{"compound": "tetragonal BaAu₂ZnGa", "space_group": "I-4m2, #119", "method": "HSE06", "remark": "doubtful: it includes the strain energy of another functional's geometry", "formation energy [eV/atom]": -0.53}
{"compound": "monoclinic Ag₂Sb₂O₇", "space_group": "C2/m, #12", "method": "HSE06", "formation energy [eV/atom]": -0.61}
{"compound": "trigonal B₂Al₂P₃As", "space_group": "P3m1, #156", "method": "r²SCAN+rVV10", "formation energy [eV/atom]": -0.26}
{"compound": "Sc3Y2N5", "space_group": "Immm", "method": "PBEsol", "formation energy [eV/atom]": -1.96}
{"compound": "tetragonal TiHfCu₂Ge₄", "space_group": "P4mm, #99", "method": "TPSS", "remark": "doubtful: it includes the strain energy of another functional's geometry", "formation energy [eV/atom]": -0.43}
{"compound": "orthorhombic aluminum niobate", "space_group": "Pnc2, #30", "method": "PBEsol", "formation energy [eV/atom]": -2.86}
{"compound": "tetragonal HfZrMoCo", "space_group": "P4mm, #99", "method": "LDA", "remark": "doubtful: it includes the strain energy of another functional's geometry", "formation energy [eV/atom]": -0.17}
{"compound": "monoclinic In₂Si₂Te₃S₃", "space_group": "Cm, #8", "method": "BEEF-vdW", "formation energy [eV/atom]": -0.41}
{"compound": "orthorhombic RbKAuBi", "space_group": "Ama2, #40", "method": "SevenNet-0 (machine-learned potential)", "formation energy [eV/atom]": -0.44}
{"compound": "orthorhombic Y₂Au₂Sn", "space_group": "Immm, #71", "method": "PBEsol", "formation energy [eV/atom]": -0.81}
{"compound": "orthorhombic In₃GaTe₄", "space_group": "Cmcm, #63", "method": "SevenNet-0 (machine-learned potential)", "formation energy [eV/atom]": -0.32}
{"compound": "monoclinic CsVOBr₂Cl₂", "space_group": "C2, #5", "method": "r²SCAN", "formation energy [eV/atom]": -1.76}
{"compound": "orthorhombic VWMoSi₆", "space_group": "Fmm2, #42", "method": "r²SCAN+SOC", "formation energy [eV/atom]": -0.38}
{"compound": "tetragonal CuScCl₄", "space_group": "I-4, #82", "method": "PBEsol", "formation energy [eV/atom]": -1.51}
{"compound": "tetragonal Ga₂SnTe", "space_group": "I-42d, #122", "method": "PET-MAD-S 1.6 (machine-learned potential)", "formation energy [eV/atom]": -0.16}
{"compound": "AgMn2GaTe4", "space_group": "I-42m", "method": "PBEsol", "remark": "not the ground state", "formation energy [eV/atom]": -0.05}